Simulation summary

* [SnF6]2- (solvent: water), octahedral, singlet: B3LYP-D4/C-PCM with no outer waters bond length from Sn to F 2.007 Å